compound & space group & theory & remark & formation energy from the elements [eV/atom] \\
\hline
PdNb2Se6 & C2/m & HSE06+D3(BJ) & doubtful: it includes the strain energy of another functional's geometry & -0.80 \\
Co4Ni5Cu & Cm & GGA-PBEsol & - & 0.03 \\